Hf2S3Te (P3m1, #156) by DFT (PBEsol) -> density of states within about 0.2 eV of the Fermi energy 0.221 states/eV per atom
MnNi3 (Pm-3m, #221) by DFT (PBE) -> density of states within about 0.2 eV of the Fermi energy 1.106 states/eV per atom, mean Fermi speed 2.425 10⁵ m/s, spin polarization near the Fermi level 14.99 %, largest on-site spin moment 2.902 μB; vs expt.: ordered moment 3.2 μB (for Mn, ordered alloy)